r2SCAN run on CsTl3Sn4S6 in P21, monoclinic finished: volume = 30.9 Å³/atom
r2SCAN run on L12 Cu3Ag in Pm-3m, cubic finished: volume = 12.9 Å³/atom
r2SCAN+rVV10 run on BeTa4Se8 in F-43m finished: volume = 20.8 Å³/atom
r2SCAN run on Ni7O8 in Fm-3m, cubic finished: volume = 9.4 Å³/atom
r2SCAN run on Sr4Ga10Sn13 in I-43m, cubic finished: volume = 28.1 Å³/atom
r2SCAN run on LiMgScWN4 in Pc, monoclinic finished: volume = 12.3 Å³/atom
r2SCAN+rVV10 run on ordered In0.2Al0.8As in I-4m2, tetragonal finished: volume = 23.7 Å³/atom
r2SCAN+U run on BiNiO3 in P212121, orthorhombic finished: volume = 12.3 Å³/atom